With DD-r2SCAN, we obtain for the point defect Pd_{Si} in quartz (SiO₂) (P3₂21, trigonal) (net spin moment: 1 μB for charge -1, 0 μB for charge -2, metastable defect configuration for charge -1) (remark: a lower state was found; such values missed their lab check) a vertical transition energy for radiative electron capture, initial charge state -1 of 2.71 eV, a vertical excitation energy from the defect level to the CBM, initial charge state -2 of 5.26 eV, a vertical emission energy for radiative hole capture at charge state -2 of 5.32 eV and a vertical excitation energy from the VBM to the defect level, initial charge state -1 of 7.87 eV. Calculations on the point defect Se_{O} in monoclinic HfO₂ (P2₁/c, monoclinic) (O site with 4 Hf ligands, mean bond length 2.20 Å, net spin moment 0 μB when the charge is +4 and 1 μB when it is +3, metastable geometry at charge +3) with HISS (remark: it has rearranged away from the named sites; one charge is never the lowest (negative U); an unsure charge correction; the host also self-traps holes; such values missed their lab check) yield a vertical emission energy for radiative hole capture at charge state +3 of 0.84 eV and a vertical excitation energy from the VBM to the defect level, initial charge state +4 of 5.38 eV. Calculations on the point defect v_{O} in ZrHfO₄ (Pc, monoclinic) (on the O sublattice with 2 Hf and 2 Zr neighbours, average bond length 2.19 Å, total magnetization 1 μB for q = -1 and 0 μB for q = -2) with DD-r2SCAN (remark: the host also self-traps holes; such values missed their lab check) yield a vertical emission energy for radiative hole capture at charge state -2 of 4.94 eV. With HSE, we obtain for the point defect Sc_{Si} in diamond cubic Si (Fd3̄m, cubic) (net spin moment: 0 μB for charge +1, 1 μB for charge 0, metastable defect configuration for charge 0) (remark: it has rearranged away from the named sites; such energies were too low in their lab check) a vertical transition energy for radiative electron capture, initial charge state +1 of 0.66 eV, a vertical excitation energy from the defect level to the CBM, initial charge state 0 of 0.81 eV, a vertical emission energy for radiative hole capture at charge state 0 of 0.33 eV and a vertical excitation energy from the VBM to the defect level, initial charge state +1 of 0.48 eV. With DD-r2SCAN, we obtain for the v_{N}-v_{Si} associate in β-Si₃N₄ (P6₃/m, hexagonal) (N site with 3 Si ligands, mean bond length 1.73 Å, net spin moment 0 μB when the charge is -1 and 1 μB when it is -2, metastable geometry at charge -1) (remark: a lower electronic state was found; one charge is never the lowest (negative U); such values missed their lab check) a vertical transition energy for radiative electron capture, initial charge state -1 of 5.57 eV, a vertical excitation energy from the defect level to the CBM, initial charge state -2 of 6.54 eV, a vertical emission energy for radiative hole capture at charge state -2 of 0.41 eV and a vertical excitation energy from the VBM to the defect level, initial charge state -1 of 1.38 eV. Calculations on As on Si's site next to a vacancy of C in 4H-SiC (P63mc) (on the hexagonal site of C and the hexagonal site of Si, net spin 1 μB at charge +2 and 0 μB at charge +1) with r²SCAN (remark: such energies were too low in their lab check) yield a vertical transition energy for radiative electron capture, initial charge state +2 of 1.67 eV, a vertical excitation energy from the defect level to the CBM, initial charge state +1 of 2.49 eV, a vertical emission energy for radiative hole capture at charge state +1 of 0.12 eV and a vertical excitation energy from the VBM to the defect level, initial charge state +2 of 0.94 eV. Calculations on the point defect Bi_{In} in c-In₂O₃ (In site surrounded by 6 O atoms averaging 2.19 Å away, m_tot(q = +1) = 1 μB, m_tot(q = 0) = 0 μB) with r²SCAN (remark: the host also self-traps holes; such energies were too low in their lab check) yield a vertical emission energy for radiative hole capture at charge state 0 of 0.49 eV. With HISS, we obtain for the point defect Ti_{Ga} in zinc-blende GaAs (F4̄3m, cubic) (N↑ − N↓ equivalent to 0 μB at q = +1 and 1 μB at q = 0) (remark: such values missed their lab check) a vertical transition energy for radiative electron capture, initial charge state +1 of 1.48 eV and a vertical excitation energy from the VBM to the defect level, initial charge state +1 of 0.24 eV.